DFT results

Crystal  Case  Theory  Remark  Thermodynamically stable charge state for E_F at the Si0.75Ge0.25 valence band maximum [e]  Stable charge q at the Si0.75Ge0.25 conduction-band edge Fermi level position [e]
S on Si's site near the interface of pseudomorphic Si0.75Ge0.25 on Si(001)  Δz = 2.1 Å into Si from interface 1, site with coordination 4 (all Si)  TASK  one site in one model; shallow levels aren't counted  2  0.00
interstitial hydrogen near the SiO2-on-Si0.75Ge0.25(001) interface, Si0.75Ge0.25 strained to Si  0.6 Å from interface 1 in a-SiO2, bonded to 1 Si for q = +1 and to 1 Si for q = -1  HISS  one site in one model; shallow levels aren't counted; includes a wider rearrangement of the stack; its rebonding leaves an atom further out short of a bond  1  0.00